DFT results

According to r2SCAN+rVV10, a freestanding Hf0.5Zr0.5O2 membrane with (001) faces and 6 cation layers, derived from the polar oIII polymorph (Pca2_1) (polar axis c, Hf and Zr in alternate planes, at -1.5% biaxial strain, with 1 × (OH⁻ added on the positive face and H⁺ added on the negative face) per 26 Å² cell) (remark: not checked against measurements) has a mid-film polar off-centering as a proportion of bulk, measured along the bulk off-centering direction of 106 %, a modulus of the in-plane polar displacement uIP (cations relative to anions, slab centre) of 0.009 Å and a mid-film polar displacement δz (cations relative to anions, z toward the positive face) of 0.316 Å.